Simulation summary

DFT (r2SCAN) predicts that La3CoSn7 in Amm2 has a 400–700 nm absorption cross section per volume of a sphere in water in the small-particle limit of 14 μm²/μm³ and a 700–1350 nm absorption cross section per volume of a sphere in water in the small-particle limit of 4.7 μm²/μm³. DFT (r2SCAN) predicts that Ag₂Zn₃Al₃ in C2/m has a 400–700 nm absorption cross section per volume of a sphere in water in the small-particle limit of 6.2 μm²/μm³ and a 700–1350 nm absorption cross section per volume of a sphere in water in the small-particle limit of 2.1 μm²/μm³.